Calculated properties

formula	space group	method	remark	result
W3Se2S4	P3m1	r²SCAN+rVV10	has imaginary modes	phonon ω_min (imaginary modes negative) -9 cm^-1; maximum phonon wavenumber 435 cm^-1
Sr5Sb2OS	P4/mmm	r²SCAN+rVV10	has imaginary modes	phonon ω_min (imaginary modes negative) -56 cm^-1; maximum phonon wavenumber 443 cm^-1; zone-center wavenumber νLO of the highest longitudinal mode 377 cm^-1